Computed values

FeIr2Rh in #119, pressurized to 4 GPa by vdW-DF2 → volume 14.7 Å^3/atom
pyrochlore Lu2O7V2, pressurized to 6 GPa by MACE-MPA-0 (machine-learned potential) (remark: without LO-TO splitting) → highest-frequency Γ mode without LO–TO splitting 677 cm⁻¹